Relaxed structures from a DFT study of these cases:
- MoCl5 adsorbed on TiN(111), with a full layer of F in the places of the next N
- the reaction F* + MoCl5 → Cl* + MoFCl4 on TiN(111), with a full layer of F in the places of the next N

They can include metastable forms and reference structures, such as a clean host or a free molecule. Learned potentials proposed many of the starting structures, and made any amorphous part.

A slab (5 Cl, 12 F, 1 Mo, 36 N, 12 O and 48 Ti atoms, net moment 1.5 μB), relaxed in r2SCAN+rVV10 with the first 48 atoms held:
114
Lattice="10.3475 0 0 -5.1737 8.9612 0 0 0 27.5" pbc="T T F"
O 1.725 0 6
O 6.898 0 6
O -0.862 1.494 6
O 4.312 1.494 6
O 1.725 2.987 6
O 6.898 2.987 6
O -0.862 4.481 6
O 4.312 4.481 6
O -3.449 5.974 6
O 1.725 5.974 6
O -0.862 7.468 6
O 4.312 7.468 6
Ti 3.449 0 6.95
Ti 8.623 0 6.95
Ti 0.862 1.494 6.95
Ti 6.036 1.494 6.95
Ti -1.725 2.987 6.95
Ti 3.449 2.987 6.95
Ti 0.862 4.481 6.95
Ti 6.036 4.481 6.95
Ti -1.725 5.974 6.95
Ti 3.449 5.974 6.95
Ti -4.312 7.468 6.95
Ti 0.862 7.468 6.95
N 0 0 8.17
N 5.174 0 8.17
N 2.587 1.494 8.17
N 7.761 1.494 8.17
N 0 2.987 8.17
N 5.174 2.987 8.17
N -2.587 4.481 8.17
N 2.587 4.481 8.17
N 0 5.974 8.17
N 5.174 5.974 8.17
N -2.587 7.468 8.17
N 2.587 7.468 8.17
Ti 1.725 0 9.389
Ti 6.898 0 9.389
Ti -0.862 1.494 9.389
Ti 4.312 1.494 9.389
Ti 1.725 2.987 9.389
Ti 6.898 2.987 9.389
Ti -0.862 4.481 9.389
Ti 4.312 4.481 9.389
Ti -3.449 5.974 9.389
Ti 1.725 5.974 9.389
Ti -0.862 7.468 9.389
Ti 4.312 7.468 9.389
N 3.449 0 10.618
N 8.623 0 10.62
N 0.861 1.493 10.619
N 6.036 1.493 10.619
N -1.725 2.986 10.618
N 3.449 2.987 10.619
N 0.862 4.48 10.619
N 6.036 4.481 10.619
N -1.725 5.974 10.62
N 3.449 5.973 10.619
N -4.312 7.467 10.62
N 0.863 7.468 10.619
Ti 0.002 0 11.87
Ti 5.174 0 11.868
Ti 2.587 1.493 11.868
Ti 7.761 1.496 11.869
Ti -0.001 2.988 11.867
Ti 5.175 2.987 11.867
Ti -2.586 4.48 11.869
Ti 2.587 4.482 11.868
Ti 0.001 5.975 11.868
Ti 5.173 5.976 11.869
Ti -2.587 7.471 11.867
Ti 2.589 7.467 11.868
N 4.312 1.494 13.077
N 9.484 1.492 13.081
N 1.722 2.987 13.078
N 6.9 2.983 13.074
N -0.864 4.478 13.077
N 4.308 4.48 13.079
N -3.449 5.974 13.083
N 1.723 5.972 13.076
N -0.862 7.47 13.079
N 4.313 7.462 13.08
N -3.449 8.959 13.079
N 1.724 8.96 13.08
Ti 3.447 0.001 14.168
Ti 0.863 1.489 14.167
Ti 6.034 1.494 14.169
Ti 3.446 2.983 14.168
Ti 8.619 2.985 14.172
Ti 0.857 4.479 14.169
Ti 6.033 4.467 14.161
Ti -1.719 5.974 14.169
Ti 3.44 5.97 14.172
Ti -4.312 7.469 14.175
Ti 0.863 7.461 14.169
Ti 3.449 8.952 14.166
F -0.007 0.015 15.397
F 5.176 0 15.397
F 2.585 1.494 15.403
F 7.764 1.481 15.394
F 0.001 2.985 15.399
F 5.16 2.983 15.388
F -2.588 4.498 15.379
F 2.577 4.476 15.394
F 0.009 5.976 15.398
F 5.173 5.953 15.375
F -2.572 7.472 15.385
F 2.586 7.47 15.404
Cl 6.915 3.187 18.016
Cl 5.976 7.357 17.996
Cl 4.203 4.767 18.411
Cl -1.656 5.782 18.394
Mo 6.449 5.276 18.818
Cl 6.455 5.286 21.017

A slab (5 Cl, 12 F, 1 Mo, 36 N, 12 O and 48 Ti atoms, net moment 1.5 μB), relaxed in r2SCAN+rVV10 with the first 48 atoms held:
114
Lattice="10.3475 0 0 -5.1737 8.9612 0 0 0 27.5" pbc="T T F"
O 1.725 0 6
O 6.898 0 6
O -0.862 1.494 6
O 4.312 1.494 6
O 1.725 2.987 6
O 6.898 2.987 6
O -0.862 4.481 6
O 4.312 4.481 6
O -3.449 5.974 6
O 1.725 5.974 6
O -0.862 7.468 6
O 4.312 7.468 6
Ti 3.449 0 6.95
Ti 8.623 0 6.95
Ti 0.862 1.494 6.95
Ti 6.036 1.494 6.95
Ti -1.725 2.987 6.95
Ti 3.449 2.987 6.95
Ti 0.862 4.481 6.95
Ti 6.036 4.481 6.95
Ti -1.725 5.974 6.95
Ti 3.449 5.974 6.95
Ti -4.312 7.468 6.95
Ti 0.862 7.468 6.95
N 0 0 8.17
N 5.174 0 8.17
N 2.587 1.494 8.17
N 7.761 1.494 8.17
N 0 2.987 8.17
N 5.174 2.987 8.17
N -2.587 4.481 8.17
N 2.587 4.481 8.17
N 0 5.974 8.17
N 5.174 5.974 8.17
N -2.587 7.468 8.17
N 2.587 7.468 8.17
Ti 1.725 0 9.389
Ti 6.898 0 9.389
Ti -0.862 1.494 9.389
Ti 4.312 1.494 9.389
Ti 1.725 2.987 9.389
Ti 6.898 2.987 9.389
Ti -0.862 4.481 9.389
Ti 4.312 4.481 9.389
Ti -3.449 5.974 9.389
Ti 1.725 5.974 9.389
Ti -0.862 7.468 9.389
Ti 4.312 7.468 9.389
N 3.448 -0.001 10.618
N 8.622 -0.001 10.617
N 0.862 1.493 10.621
N 6.036 1.493 10.62
N -1.725 2.988 10.618
N 3.449 2.987 10.617
N 0.863 4.48 10.62
N 6.036 4.48 10.621
N -1.725 5.974 10.618
N 3.449 5.974 10.619
N -4.311 7.468 10.622
N 0.863 7.467 10.62
Ti 5.172 0.001 11.869
Ti 10.344 0.001 11.87
Ti 2.589 1.496 11.868
Ti 7.764 1.494 11.866
Ti -0.003 2.988 11.869
Ti 5.171 2.988 11.869
Ti -2.585 4.483 11.869
Ti 2.59 4.48 11.869
Ti -0.002 5.975 11.867
Ti 5.173 5.976 11.869
Ti -2.584 7.466 11.869
Ti 2.59 7.469 11.868
N 1.724 0 13.086
N 4.31 1.496 13.074
N 9.48 1.491 13.074
N 1.726 2.985 13.08
N 6.898 2.986 13.082
N -0.865 4.478 13.077
N 4.31 4.479 13.076
N -3.445 5.975 13.083
N 1.725 5.972 13.08
N -0.863 7.464 13.073
N 4.309 7.468 13.079
N 1.723 8.959 13.079
Ti 0.848 1.496 14.169
Ti 6.028 1.487 14.168
Ti -1.721 2.982 14.169
Ti 3.452 2.984 14.172
Ti 0.855 4.475 14.169
Ti 6.029 4.482 14.166
Ti -1.715 5.969 14.173
Ti 3.453 5.969 14.167
Ti 0.852 7.462 14.169
Ti 6.027 7.462 14.175
Ti -1.712 8.959 14.163
Ti 3.447 8.96 14.168
F 10.337 0.01 15.388
F 2.57 1.484 15.372
F 7.756 1.495 15.399
F -0.005 2.995 15.402
F 5.184 2.995 15.398
F 2.585 4.482 15.397
F 7.757 4.478 15.395
F 0.01 5.967 15.401
F 5.165 5.961 15.403
F -2.57 7.478 15.376
F 2.585 7.465 15.395
F 0.013 8.952 15.393
Cl 4.12 1.404 18.005
Cl -4.184 7.466 17.993
Cl 0.982 1.646 18.391
Cl -1.054 7.231 18.442
Mo -2.626 8.921 18.818
Cl -2.65 8.935 21.017

A slab (5 Cl, 12 F, 1 Mo, 36 N, 12 O and 48 Ti atoms, net moment 1.5 μB), relaxed in r2SCAN+rVV10 with the first 48 atoms held:
114
Lattice="10.3475 0 0 -5.1737 8.9612 0 0 0 27.5" pbc="T T F"
O 1.725 0 6
O 6.898 0 6
O -0.862 1.494 6
O 4.312 1.494 6
O 1.725 2.987 6
O 6.898 2.987 6
O -0.862 4.481 6
O 4.312 4.481 6
O -3.449 5.974 6
O 1.725 5.974 6
O -0.862 7.468 6
O 4.312 7.468 6
Ti 3.449 0 6.95
Ti 8.623 0 6.95
Ti 0.862 1.494 6.95
Ti 6.036 1.494 6.95
Ti -1.725 2.987 6.95
Ti 3.449 2.987 6.95
Ti 0.862 4.481 6.95
Ti 6.036 4.481 6.95
Ti -1.725 5.974 6.95
Ti 3.449 5.974 6.95
Ti -4.312 7.468 6.95
Ti 0.862 7.468 6.95
N 0 0 8.17
N 5.174 0 8.17
N 2.587 1.494 8.17
N 7.761 1.494 8.17
N 0 2.987 8.17
N 5.174 2.987 8.17
N -2.587 4.481 8.17
N 2.587 4.481 8.17
N 0 5.974 8.17
N 5.174 5.974 8.17
N -2.587 7.468 8.17
N 2.587 7.468 8.17
Ti 1.725 0 9.389
Ti 6.898 0 9.389
Ti -0.862 1.494 9.389
Ti 4.312 1.494 9.389
Ti 1.725 2.987 9.389
Ti 6.898 2.987 9.389
Ti -0.862 4.481 9.389
Ti 4.312 4.481 9.389
Ti -3.449 5.974 9.389
Ti 1.725 5.974 9.389
Ti -0.862 7.468 9.389
Ti 4.312 7.468 9.389
N 8.624 0 10.622
N 0.861 1.493 10.62
N 6.035 1.492 10.616
N -1.723 2.987 10.618
N 3.449 2.987 10.623
N 0.862 4.479 10.616
N 6.034 4.481 10.619
N -1.725 5.975 10.622
N 3.45 5.973 10.619
N -4.312 7.467 10.618
N 0.861 7.469 10.619
N -1.724 8.96 10.62
Ti 5.175 0.003 11.87
Ti 2.585 1.49 11.867
Ti 7.757 1.498 11.863
Ti 0.002 2.99 11.868
Ti 5.178 2.985 11.869
Ti 2.583 4.484 11.87
Ti 7.758 4.479 11.87
Ti 0.006 5.973 11.862
Ti 5.176 5.978 11.866
Ti -2.592 7.472 11.873
Ti 2.587 7.465 11.869
Ti -5.167 8.959 11.874
N 6.893 0 13.076
N -0.86 1.494 13.088
N 4.314 1.491 13.081
N 1.721 2.988 13.08
N 6.896 2.985 13.064
N -0.86 4.476 13.077
N 4.312 4.482 13.087
N 1.724 5.972 13.063
N 6.895 5.975 13.082
N -0.863 7.469 13.088
N 4.314 7.465 13.084
N -3.452 8.956 13.077
Ti 3.432 0.008 14.175
Ti 0.878 1.484 14.174
Ti 6.045 1.503 14.165
Ti 3.442 2.975 14.169
Ti 8.601 2.988 14.165
Ti 0.865 4.492 14.165
Ti 6.048 4.468 14.168
Ti -1.726 5.962 14.167
Ti 3.432 5.978 14.168
Ti 0.875 7.45 14.165
Ti -4.31 7.467 14.185
Ti 3.438 8.954 14.168
F 5.193 0 15.368
F 10.327 0.011 15.375
F 2.592 1.503 15.42
F 7.763 1.493 15.406
F -0.01 3.004 15.368
F 5.171 2.986 15.4
F -2.583 4.481 15.414
F 2.587 4.478 15.4
F 5.158 5.947 15.374
F -0.001 5.976 15.405
F -2.566 7.455 15.377
F 2.586 7.47 15.415
Cl 6.008 7.413 18.019
Cl 0.38 1.646 18.085
Cl -1.36 8.651 18.09
Mo 1.876 0.283 19.101
Cl 2.941 2.153 19.962
Cl -3.773 8.418 21.104

A slab (5 Cl, 12 F, 1 Mo, 36 N, 12 O and 48 Ti atoms, net moment 1.5 μB), relaxed in r2SCAN+rVV10 with the first 48 atoms held:
114
Lattice="10.3475 0 0 -5.1737 8.9612 0 0 0 27.5" pbc="T T F"
O 1.725 0 6
O 6.898 0 6
O -0.862 1.494 6
O 4.312 1.494 6
O 1.725 2.987 6
O 6.898 2.987 6
O -0.862 4.481 6
O 4.312 4.481 6
O -3.449 5.974 6
O 1.725 5.974 6
O -0.862 7.468 6
O 4.312 7.468 6
Ti 3.449 0 6.95
Ti 8.623 0 6.95
Ti 0.862 1.494 6.95
Ti 6.036 1.494 6.95
Ti -1.725 2.987 6.95
Ti 3.449 2.987 6.95
Ti 0.862 4.481 6.95
Ti 6.036 4.481 6.95
Ti -1.725 5.974 6.95
Ti 3.449 5.974 6.95
Ti -4.312 7.468 6.95
Ti 0.862 7.468 6.95
N 0 0 8.17
N 5.174 0 8.17
N 2.587 1.494 8.17
N 7.761 1.494 8.17
N 0 2.987 8.17
N 5.174 2.987 8.17
N -2.587 4.481 8.17
N 2.587 4.481 8.17
N 0 5.974 8.17
N 5.174 5.974 8.17
N -2.587 7.468 8.17
N 2.587 7.468 8.17
Ti 1.725 0 9.389
Ti 6.898 0 9.389
Ti -0.862 1.494 9.389
Ti 4.312 1.494 9.389
Ti 1.725 2.987 9.389
Ti 6.898 2.987 9.389
Ti -0.862 4.481 9.389
Ti 4.312 4.481 9.389
Ti -3.449 5.974 9.389
Ti 1.725 5.974 9.389
Ti -0.862 7.468 9.389
Ti 4.312 7.468 9.389
N 8.624 -0.001 10.621
N 0.861 1.493 10.62
N 6.035 1.493 10.617
N -1.723 2.987 10.618
N 3.449 2.987 10.622
N 0.862 4.479 10.617
N 6.035 4.481 10.619
N -1.726 5.975 10.621
N 3.45 5.973 10.619
N -4.312 7.467 10.619
N 0.861 7.468 10.619
N -1.725 8.96 10.62
Ti 5.175 0.003 11.868
Ti 2.585 1.492 11.869
Ti 7.759 1.498 11.863
Ti 0.002 2.99 11.869
Ti 5.178 2.986 11.868
Ti 2.584 4.483 11.868
Ti 7.759 4.478 11.868
Ti 0.004 5.974 11.864
Ti 5.176 5.977 11.868
Ti -2.591 7.472 11.873
Ti 2.586 7.464 11.868
Ti -5.168 8.96 11.873
N 6.893 0 13.076
N -0.861 1.493 13.086
N 4.314 1.492 13.081
N 1.722 2.988 13.082
N 6.898 2.985 13.064
N -0.86 4.476 13.077
N 4.312 4.481 13.085
N 1.723 5.972 13.064
N 6.895 5.975 13.084
N -0.863 7.468 13.086
N 4.314 7.465 13.083
N -3.452 8.957 13.077
Ti 3.435 0.004 14.173
Ti 0.874 1.483 14.175
Ti 6.045 1.503 14.164
Ti 3.444 2.978 14.17
Ti 8.605 2.988 14.165
Ti 0.865 4.492 14.165
Ti 6.046 4.466 14.166
Ti -1.726 5.963 14.168
Ti 3.432 5.975 14.167
Ti -4.311 7.47 14.185
Ti 0.872 7.451 14.165
Ti 3.439 8.954 14.166
F 5.193 0.001 15.371
F 10.326 0.014 15.378
F 2.595 1.5 15.416
F 7.763 1.494 15.404
F -0.009 3.003 15.374
F 5.172 2.987 15.402
F -2.584 4.479 15.411
F 2.588 4.478 15.403
F 5.158 5.947 15.372
F -0.001 5.977 15.406
F -2.568 7.457 15.378
F 2.585 7.47 15.411
Cl 5.991 7.436 18.002
Cl 0.529 1.691 18.117
Cl -1.324 8.548 18.112
Mo 1.935 0.234 19.13
Cl 3.069 2.024 20.066
Cl -3.779 8.338 21.105

A slab (5 Cl, 12 F, 1 Mo, 36 N, 12 O and 48 Ti atoms, net moment 1.4 μB), relaxed in r2SCAN+rVV10 with the first 48 atoms held:
114
Lattice="10.3475 0 0 -5.1737 8.9612 0 0 0 27.5" pbc="T T F"
O 1.725 0 6
O 6.898 0 6
O -0.862 1.494 6
O 4.312 1.494 6
O 1.725 2.987 6
O 6.898 2.987 6
O -0.862 4.481 6
O 4.312 4.481 6
O -3.449 5.974 6
O 1.725 5.974 6
O -0.862 7.468 6
O 4.312 7.468 6
Ti 3.449 0 6.95
Ti 8.623 0 6.95
Ti 0.862 1.494 6.95
Ti 6.036 1.494 6.95
Ti -1.725 2.987 6.95
Ti 3.449 2.987 6.95
Ti 0.862 4.481 6.95
Ti 6.036 4.481 6.95
Ti -1.725 5.974 6.95
Ti 3.449 5.974 6.95
Ti -4.312 7.468 6.95
Ti 0.862 7.468 6.95
N 0 0 8.17
N 5.174 0 8.17
N 2.587 1.494 8.17
N 7.761 1.494 8.17
N 0 2.987 8.17
N 5.174 2.987 8.17
N -2.587 4.481 8.17
N 2.587 4.481 8.17
N 0 5.974 8.17
N 5.174 5.974 8.17
N -2.587 7.468 8.17
N 2.587 7.468 8.17
Ti 1.725 0 9.389
Ti 6.898 0 9.389
Ti -0.862 1.494 9.389
Ti 4.312 1.494 9.389
Ti 1.725 2.987 9.389
Ti 6.898 2.987 9.389
Ti -0.862 4.481 9.389
Ti 4.312 4.481 9.389
Ti -3.449 5.974 9.389
Ti 1.725 5.974 9.389
Ti -0.862 7.468 9.389
Ti 4.312 7.468 9.389
N 3.449 -0.001 10.621
N 8.624 0 10.619
N 0.862 1.492 10.618
N 6.035 1.492 10.618
N -1.724 2.987 10.62
N 3.449 2.986 10.619
N 0.861 4.481 10.618
N 6.036 4.481 10.618
N -1.724 5.974 10.62
N 3.45 5.974 10.62
N -4.312 7.467 10.62
N 0.861 7.467 10.618
Ti 0.003 0.001 11.871
Ti 2.584 1.494 11.87
Ti 7.759 1.494 11.868
Ti 0.004 2.987 11.863
Ti 5.177 2.989 11.862
Ti -2.589 4.483 11.87
Ti 2.585 4.48 11.868
Ti 0.002 5.977 11.871
Ti 5.178 5.975 11.872
Ti -2.589 7.468 11.868
Ti 2.585 7.469 11.864
Ti 0.003 8.96 11.871
N -0.861 1.491 13.079
N 4.312 1.492 13.085
N 1.725 2.984 13.07
N 6.899 2.987 13.071
N -0.862 4.48 13.086
N 4.313 4.48 13.079
N 1.72 5.972 13.073
N 6.896 5.972 13.078
N -0.861 7.466 13.085
N 4.313 7.467 13.087
N -3.452 8.96 13.079
N 1.721 8.96 13.072
Ti 0.866 1.497 14.168
Ti 6.046 1.495 14.165
Ti 3.441 2.989 14.168
Ti 8.617 2.98 14.168
Ti 0.873 4.469 14.165
Ti 6.04 4.472 14.168
Ti -1.737 5.976 14.173
Ti 3.435 5.969 14.166
Ti -4.301 7.463 14.177
Ti 0.871 7.465 14.17
Ti -1.735 8.954 14.173
Ti 3.433 8.96 14.166
F 5.181 0.015 15.378
F 10.335 0.017 15.374
F 2.59 1.5 15.392
F 7.762 1.493 15.41
F -0.002 2.988 15.396
F 5.172 2.984 15.394
F 2.589 4.481 15.411
F 7.764 4.473 15.392
F 0.008 5.956 15.375
F 5.161 5.956 15.377
F -2.586 7.468 15.421
F 2.591 7.467 15.411
Cl -0.533 7.451 18.042
Cl 5.615 7.478 18.029
Cl 2.553 0.817 18.591
Cl -2.651 5.151 18.593
Mo -2.635 7.465 18.921
Cl -2.64 7.466 21.122

A slab (1 Cl, 11 F, 36 N, 12 O and 48 Ti atoms), relaxed in r2SCAN+rVV10 with the first 48 atoms held:
108
Lattice="10.3475 0 0 -5.1737 8.9612 0 0 0 27.5" pbc="T T F"
O 1.725 0 6
O 6.898 0 6
O -0.862 1.494 6
O 4.311 1.494 6
O 1.725 2.987 6
O 6.898 2.987 6
O -0.862 4.481 6
O 4.311 4.481 6
O -3.449 5.974 6
O 1.725 5.974 6
O -0.862 7.468 6
O 4.312 7.468 6
Ti 3.449 0 6.95
Ti 8.623 0 6.95
Ti 0.862 1.494 6.95
Ti 6.036 1.494 6.95
Ti -1.725 2.987 6.95
Ti 3.449 2.987 6.95
Ti 0.862 4.481 6.95
Ti 6.036 4.481 6.95
Ti -1.725 5.974 6.95
Ti 3.449 5.974 6.95
Ti -4.311 7.468 6.95
Ti 0.862 7.468 6.95
N 0 0 8.169
N 5.174 0 8.169
N 2.587 1.494 8.169
N 7.761 1.494 8.169
N 0 2.987 8.169
N 5.174 2.987 8.169
N -2.587 4.481 8.169
N 2.587 4.481 8.169
N 0 5.974 8.169
N 5.174 5.974 8.169
N -2.587 7.468 8.169
N 2.587 7.468 8.169
Ti 1.725 0 9.389
Ti 6.898 0 9.389
Ti -0.862 1.494 9.389
Ti 4.311 1.494 9.389
Ti 1.725 2.987 9.389
Ti 6.898 2.987 9.389
Ti -0.862 4.481 9.389
Ti 4.311 4.481 9.389
Ti -3.449 5.974 9.389
Ti 1.725 5.974 9.389
Ti -0.862 7.468 9.389
Ti 4.312 7.468 9.389
N 0.861 1.491 10.62
N 6.035 1.496 10.622
N -1.726 2.989 10.621
N 3.454 2.995 10.615
N 0.864 4.481 10.622
N 6.038 4.477 10.624
N -1.736 5.973 10.615
N 3.446 5.974 10.625
N -4.311 7.47 10.626
N 0.865 7.467 10.62
N -1.727 8.96 10.621
N 3.454 8.951 10.614
Ti 2.595 1.512 11.835
Ti 7.773 1.479 11.832
Ti -0.018 5.979 11.834
Ti 5.175 5.972 11.836
Ti 5.173 -0.001 11.877
Ti 10.343 0.002 11.882
Ti 0.001 2.985 11.876
Ti 5.169 2.988 11.882
Ti -2.586 4.486 11.883
Ti 2.589 4.476 11.882
Ti -2.583 7.464 11.882
Ti 2.588 7.472 11.882
N 4.311 1.499 13.071
N 9.487 1.485 13.057
N 1.729 2.989 13.067
N 6.89 3.001 13.103
N -0.869 4.481 13.07
N 4.309 4.475 13.072
N -3.444 5.972 13.082
N 1.738 5.975 13.103
N -0.869 7.464 13.056
N 4.307 7.472 13.084
N -3.456 8.95 13.105
N 1.728 8.954 13.067
Ti 3.47 0.006 14.156
Ti 8.608 0.03 14.165
Ti 0.859 1.518 14.157
Ti 6.045 1.467 14.157
Ti -1.706 2.955 14.158
Ti 3.436 2.97 14.165
Ti 0.84 4.471 14.157
Ti 5.987 4.549 14.223
Ti -1.697 5.98 14.166
Ti 3.531 5.964 14.222
Ti 5.996 7.396 14.222
Ti 0.826 7.471 14.159
F 0.003 0.048 15.391
F 5.175 0.003 15.432
F 2.582 1.484 15.41
F 7.753 1.503 15.429
F 5.177 2.936 15.39
F 0 2.99 15.432
F -2.545 4.453 15.379
F 2.541 4.46 15.396
F 0.011 5.971 15.424
F -2.547 7.496 15.395
F 2.542 7.49 15.379
Cl 5.174 5.976 16.071

A molecule (4 Cl, 1 F and 1 Mo atoms, net moment 1 μB), relaxed in r2SCAN+rVV10:
6
pbc="F F F"
F 0.594 0.593 -1.729
Mo 0.05 0.013 -0.015
Cl -0.739 -0.701 2.02
Cl 2.142 0.153 0.702
Cl -1.321 1.771 0.027
Cl -0.726 -1.83 -1.005

A slab (5 Cl, 12 F, 1 Mo, 36 N, 12 O and 48 Ti atoms, net moment 1.9 μB), relaxed in r2SCAN+rVV10 with the first 48 atoms held:
114
Lattice="10.3475 0 0 -5.1737 8.9612 0 0 0 27.5" pbc="T T F"
O 1.725 0 6
O 6.898 0 6
O -0.862 1.494 6
O 4.311 1.494 6
O 1.725 2.987 6
O 6.898 2.987 6
O -0.862 4.481 6
O 4.311 4.481 6
O -3.449 5.974 6
O 1.725 5.974 6
O -0.862 7.468 6
O 4.312 7.468 6
Ti 3.449 0 6.95
Ti 8.623 0 6.95
Ti 0.862 1.494 6.95
Ti 6.036 1.494 6.95
Ti -1.725 2.987 6.95
Ti 3.449 2.987 6.95
Ti 0.862 4.481 6.95
Ti 6.036 4.481 6.95
Ti -1.725 5.974 6.95
Ti 3.449 5.974 6.95
Ti -4.311 7.468 6.95
Ti 0.862 7.468 6.95
N 0 0 8.169
N 5.174 0 8.169
N 2.587 1.494 8.169
N 7.761 1.494 8.169
N 0 2.987 8.169
N 5.174 2.987 8.169
N -2.587 4.481 8.169
N 2.587 4.481 8.169
N 0 5.974 8.169
N 5.174 5.974 8.169
N -2.587 7.468 8.169
N 2.587 7.468 8.169
Ti 1.725 0 9.389
Ti 6.898 0 9.389
Ti -0.862 1.494 9.389
Ti 4.311 1.494 9.389
Ti 1.725 2.987 9.389
Ti 6.898 2.987 9.389
Ti -0.862 4.481 9.389
Ti 4.311 4.481 9.389
Ti -3.449 5.974 9.389
Ti 1.725 5.974 9.389
Ti -0.862 7.468 9.389
Ti 4.312 7.468 9.389
N 3.458 0.007 10.621
N 8.62 0.01 10.621
N 0.867 1.502 10.627
N 6.027 1.493 10.628
N 3.454 2.989 10.632
N 8.616 2.981 10.62
N 0.866 4.472 10.607
N 6.032 4.476 10.629
N -1.735 5.972 10.622
N 3.448 5.97 10.611
N -4.307 7.473 10.606
N 0.855 7.476 10.624
Ti 0.001 5.95 11.829
Ti 5.171 5.999 11.836
Ti -2.587 7.483 11.846
Ti 2.595 7.456 11.844
Ti 5.173 0.016 11.903
Ti 2.596 1.49 11.856
Ti 7.73 1.504 11.869
Ti -0.012 3 11.858
Ti 5.182 2.975 11.898
Ti 2.577 4.492 11.876
Ti 7.758 4.461 11.886
Ti -5.16 8.958 11.866
N 1.736 0.007 13.033
N -0.875 4.469 13.037
N 1.726 5.963 13.027
N 4.325 7.452 13.024
N 6.88 0.028 13.13
N -0.849 1.5 13.086
N 4.342 1.49 13.126
N 1.738 3.008 13.111
N 6.879 2.96 13.121
N 4.299 4.499 13.073
N 6.876 5.959 13.097
N -0.877 7.477 13.08
Ti -1.706 5.947 14.145
Ti 0.878 7.399 14.15
Ti -4.322 7.516 14.136
Ti 3.484 8.905 14.131
Ti 3.386 0.059 14.214
Ti 0.934 1.478 14.203
Ti -1.738 3.013 14.173
Ti 5.988 4.439 14.226
Ti 0.802 4.538 14.151
Ti 3.428 6.024 14.157
Ti 3.482 2.973 14.254
Ti 6.039 1.52 14.359
F 8.009 1.422 15.333
F 2.453 4.588 15.34
F 5.181 6.128 15.349
F -2.598 7.417 15.349
F -0.068 8.752 15.315
F -0.014 3.021 15.353
F -2.603 4.535 15.4
F -0.03 5.981 15.428
F 2.588 7.479 15.406
F 5.148 8.95 15.394
F 4.738 3.773 15.592
Cl 2.579 1.502 16.03
F 5.892 1.859 16.268
Cl 8.166 2.964 17.985
Cl 1.19 8.488 18.102
Mo 6.315 1.758 18.452
Cl 4.354 2.846 18.633
Cl 6.713 1.632 20.675

A slab (1 Cl, 11 F, 36 N, 12 O and 48 Ti atoms), relaxed in r2SCAN+rVV10 with the first 48 atoms held:
108
Lattice="10.3475 0 0 -5.1737 8.9612 0 0 0 27.5" pbc="T T F"
O 1.725 0 6
O 6.898 0 6
O -0.862 1.494 6
O 4.311 1.494 6
O 1.725 2.987 6
O 6.898 2.987 6
O -0.862 4.481 6
O 4.311 4.481 6
O -3.449 5.974 6
O 1.725 5.974 6
O -0.862 7.468 6
O 4.312 7.468 6
Ti 3.449 0 6.95
Ti 8.623 0 6.95
Ti 0.862 1.494 6.95
Ti 6.036 1.494 6.95
Ti -1.725 2.987 6.95
Ti 3.449 2.987 6.95
Ti 0.862 4.481 6.95
Ti 6.036 4.481 6.95
Ti -1.725 5.974 6.95
Ti 3.449 5.974 6.95
Ti -4.311 7.468 6.95
Ti 0.862 7.468 6.95
N 0 0 8.169
N 5.174 0 8.169
N 2.587 1.494 8.169
N 7.761 1.494 8.169
N 0 2.987 8.169
N 5.174 2.987 8.169
N -2.587 4.481 8.169
N 2.587 4.481 8.169
N 0 5.974 8.169
N 5.174 5.974 8.169
N -2.587 7.468 8.169
N 2.587 7.468 8.169
Ti 1.725 0 9.389
Ti 6.898 0 9.389
Ti -0.862 1.494 9.389
Ti 4.311 1.494 9.389
Ti 1.725 2.987 9.389
Ti 6.898 2.987 9.389
Ti -0.862 4.481 9.389
Ti 4.311 4.481 9.389
Ti -3.449 5.974 9.389
Ti 1.725 5.974 9.389
Ti -0.862 7.468 9.389
Ti 4.312 7.468 9.389
N 8.625 -0.001 10.622
N 0.858 1.493 10.624
N 6.025 1.493 10.615
N -1.722 2.987 10.621
N 3.451 2.99 10.625
N 0.867 4.471 10.615
N 6.035 4.478 10.62
N -1.725 5.976 10.622
N 3.449 5.972 10.621
N -4.306 7.477 10.615
N 0.861 7.47 10.62
N -1.723 8.958 10.625
Ti 2.585 1.494 11.831
Ti 7.743 1.495 11.83
Ti 0.012 5.961 11.832
Ti 5.186 5.99 11.831
Ti 5.177 0.003 11.885
Ti 0.003 2.99 11.883
Ti 5.178 2.985 11.883
Ti 2.583 4.482 11.884
Ti 7.759 4.481 11.878
Ti -2.591 7.466 11.883
Ti 2.585 7.467 11.877
Ti -5.172 8.958 11.883
N -0.846 1.492 13.103
N 4.318 1.492 13.084
N 1.721 2.99 13.079
N 6.891 2.985 13.06
N -0.859 4.475 13.068
N 4.305 4.467 13.103
N -3.449 5.978 13.064
N 1.725 5.967 13.061
N -0.87 7.479 13.104
N 4.315 7.471 13.069
N -3.453 8.955 13.076
N 1.718 8.96 13.065
Ti 3.402 0.067 14.221
Ti 0.947 1.488 14.223
Ti 6.072 1.493 14.165
Ti 3.405 2.915 14.222
Ti 8.59 2.985 14.157
Ti 0.85 4.505 14.165
Ti 6.054 4.496 14.157
Ti -1.72 5.949 14.158
Ti 3.451 5.995 14.156
Ti 0.88 7.44 14.158
Ti 6.024 7.44 14.165
Ti 3.42 8.957 14.158
F 7.773 1.493 15.43
F -0.045 3.008 15.383
F 5.214 3.013 15.387
F -2.585 4.48 15.429
F 2.591 4.53 15.393
F -0.007 5.982 15.423
F 5.166 5.964 15.419
F -2.584 7.418 15.394
F 2.588 7.469 15.43
F 0.041 8.935 15.382
F 5.13 8.938 15.387
Cl 2.589 1.494 16.071
